Task: estimate the r²SCAN result for Mn2VO5 in Pnma.
Answer: mean linear thermal expansion at 300 K in the full quasi-harmonic approximation by r2SCAN 5.2 10⁻⁶/K and share of the positive part of the expansion at 300 K that modes with a negative Grüneisen parameter cancel, by r2SCAN 15 %

Task: estimate the r²SCAN result for Zr₈O₃N₂ in R3̄m (spin-orbit: if heavy).
Answer: resistivity at 300 K of a square wire 8 nm wide in r2SCAN, with any correction for spin-orbit coupling 105.2 μΩ cm